Simulation summary

We ran PBEsol on HSE06 geometries on Ca on Al's site next to Hf on Al's site in alpha-Al2O3 [R-3c] (charge -1, spin 1/2, about C3 symmetry, nucleus: Al with 6 O at 1.84 to 2.01 Å, 3.52 Å from the atom with the most spin, mean of 3 alike) (remark: the isotropic part lacks core polarization) and found that its a_iso(²⁷Al) is -0.29 MHz and its ²⁷Al dipolar hyperfine coupling b (A∥ = a_iso + 2b) is 0.54 MHz.

When K_Al in wurtzite aluminum nitride [P63mc, hexagonal] (charge +1, spin 3/2, about C3v symmetry, nucleus: Al with 4 N at 1.88 to 1.90 Å, 3.25 Å from the atom with the most spin, mean of 3 alike) is calculated with PBEsol on HSE06 geometries (remark: a state with opposed spins is lower; the ground state is unsure; the isotropic part lacks core polarization), the a_iso(²⁷Al) is 0.39 MHz and the ²⁷Al dipolar hyperfine coupling b (A∥ = a_iso + 2b) is 0.24 MHz.